Simulation summary

[r2SCAN ΔSCF on r2SCAN+rVV10 geometries] bare NiAl (110) substrate, surface Ni atom (bonded to 6 Al and 3 Ni, and to C and Ni of the adsorbate; 0.1 Å above the adsorbate-free surface's top heavy atom; one of 2 alike) beside reacted Ni(CO)4 (split into C3NiO3 (on Al and Ni) and CO (on Ni)), adsorption density 1.08 nm⁻² (remark: its lab check passed, but had no case like this; other products may be lower): nickel 2p3/2 electron binding energy below the Fermi level after calibration against a single experimental peak = 853.44 eV, ΔEB(Ni 2p3/2) relative to the substrate line = 0.57 eV, initial-state component of the Ni 2p3/2 binding energy shift with respect to the substrate line = 0.54 eV, core-hole screening contribution to the Ni 2p3/2 BE shift relative to the substrate signal = 0.03 eV
[PBEsol ΔSCF on r2SCAN+rVV10 geometries] clean (010)-oriented NiSi surface (Pnma convention, b shorter than a and c), surface Ni atom (bonded to 4 Si, and to 2 C of the adsorbate; 0.2 Å above the adsorbate-free surface's top heavy atom) beside intact adsorbed MgCp2, adsorption density 0.89 nm⁻² (remark: its lab check passed, but had no case like this; the thin slab distorts; the surface is metastable, as it has a lower form; partly dissociated, with a bond stretched by over 18%; its calibration, in a metal, may not carry over; at best metastable, as a reacted form is lower): nickel 2p3/2 electron binding energy below the Fermi level after calibration against a single experimental peak = 853.01 eV